crystal  symmetry  theory  calculated band gap [eV]
GaSiGe2C3N  No. 6  DD-PBE0  3.15
Ni2YbP2  No. 69  HSE06  0.00